| compound | system | method | remark | log10 of the backward rate constant in site⁻¹ s⁻¹ at 300 °C and unit coverages |
|---|---|---|---|---|
| the reaction NH3* + Cl* → NH2* + HCl* on Mo(110) precovered with 5.3 Cl per nm² | 1.12 nm² cell | harmonic transition-state theory on optB88-vdW//rev-vdW-DF2 | the same calculation in rev-vdW-DF2 missed its lab check on clean surfaces' barriers; an adsorbed state may be short-lived | 11.0 |